| Crystal | System | Functional | Ionization potential [eV] |
|---|---|---|---|
| (110)-oriented B3 aluminum phosphide surface | film thickness 11.6 Å | HSE06@PBE | 6.21 |